Computed values

rutile TiO2 in P42/mnm, Ni on Ti's site, charge +2, spin 1, about Cs symmetry, nucleus: O with 1 Ni at 1.85 Å and 2 Ti at 1.95 to 1.98 Å, 2.79 Å from the atom with the most spin, mean of 2 alike | HSE06 (remark: a lower, rearranged state exists; the ground state is unsure) | PAW-sphere p spin population of the atom: -0.013 electrons
isolated Fe adatom at a close-packed step edge of Cu(100) | transition-state theory on RPBE with r2SCAN+rVV10's prefactor (remark: the same calculation in r2SCAN+rVV10 missed its lab check on barriers) | downhill hop rate across the step edge, per path, 25 °C: 0.059 s⁻¹ | downhill hop rate across the step edge, per path, 100 °C: 37 s⁻¹ | downhill hop rate across the step edge, per path, 250 °C: 57000 s⁻¹ | downhill hop rate across the step edge, per path, 400 °C: 3.3e+06 s⁻¹
amorphous InGaZnO4 with 6.9 OH per nm², band of the rock of CH3 bonded to C (mixed with the C-C stretch of CH3 bonded to C; the 3rd highest in wavenumber of 3 such; 2 modes per cell) at the reacting site before the step O-H* + O-SiH2(NHtBu)* → (O)2SiH2* + tBuNH2 (earlier: SiH2(NHtBu)2 binds at O-H and loses NHtBu as tBuNH2), 1.2 nm² cell | PBEsol (remark: not checked against measurements; one small patch, and a learned potential made the glass; rough, from few k-points) | in-plane IR intensity per cell (x + y): 34 km/mol
a shorted capacitor of tetragonal (P4mm) PbTiO3 (001) between Au(001) electrodes, 17 cation planes thick, ending in TiO2, fcc Au strained to fit the film, abrupt single-domain model, planes counted from the interface that the polarization points away from | r2SCAN+rVV10 (remark: not checked against measurements; the electrode is strained by up to 5.7%) | Bader charge averaged over the cations in cation plane 7: 2.31 e | Bader charge averaged over the cations in cation plane 8: 1.43 e | Bader charge averaged over the cations in cation plane 9: 2.31 e | Bader charge averaged over the cations in cation plane 10: 1.43 e | Bader charge averaged over the cations in cation plane 11: 2.31 e | Bader charge averaged over the cations in cation plane 12: 1.43 e
zinc-blende ZnSe in F-43m, no. 216, Se-site B, net charge: -1, unpaired electrons: 2, free-carrier scattering omitted | HSE06 (partly with r2SCAN force constants) + T-matrix and Boltzmann transport (remark: the same calculation in r2SCAN missed its lab check on dopants that give free carriers; the defect's scattering is probably a little low; leaves out scattering by the defect's spin or reorientation; from a small supercell, whose images affect the defect strongly) | number density of defects degrading the 300 K lattice thermal conductivity by 10%: 3.1e+19 cm^-3 | number density of defects degrading the 300 K lattice thermal conductivity by 50%: 5e+20 cm^-3
extra Co atom in H-free amorphous silicon oxycarbide with 9% C, charge state q = +2, electron chemical potential at midgap, average over the cells' most stable sites | DD-PBE0 on r2SCAN geometries (remark: not checked against measurements; the glass is a bond-switching model) | solution energy relative to an isolated Co atom: -0.95 eV
pristine (001) facet of m-HfO2, F atom (bonded to C) of intact adsorbed CHF3, adsorbed at an areal density of 0.95/nm² | r2SCAN ΔSCF on r2SCAN+rVV10 geometries (remark: not checked against measurements; the surface is metastable, as it has a lower form; a bond of the surface opens) | F 1s XPS chemical shift referenced to the F atom bonded to C in the free CHF3 molecule: 0.64 eV | initial-state component of the F 1s binding energy shift with respect to F bound to C in gaseous CHF3: 1.80 eV | F 1s core-level shift minus its initial-state part, relative to F bonded to C in gas-phase CHF3: -1.16 eV
monoclinic ZrO2 in P21/c, Ru on Zr's site, charge +1, spin 3/2, about C1 symmetry, nucleus: Zr with 7 O at 2.05 to 2.33 Å, 3.37 Å from the atom with the most spin | DD-PBE0 on HSE06 geometries (remark: hardly checked against measurements for such a metal; the isotropic part is numerically unsure by about 3 MHz; the isotropic part lacks core polarization) | isotropic component of the ⁹¹Zr hyperfine tensor: -4.72 MHz